[rev-vdW-DF2] WMoS2Te2 (Cm), sheet, 1 layer: ionization potential (IP) = 5.27 eV
[PBE] NaNO2 (Imm2), S(N), 1-in-8 replacement: total magnetization of the cell = 1 μ_B, maximum spin magnetic moment on a single atom = 0.508 μ_B